Computed values

(0001) Ti₃Pb surface (P6₃/mmc), film thickness 7.0 Å | rSCAN (remark: doubtful: it includes the strain energy of another functional's geometry) | surface energy σ 1.52 J/m²
(100) SnCuNi₂ surface (Ama2), film thickness 8.5 Å | PET-OMat-S (machine-learned potential) | surface energy σ 1.20 J/m²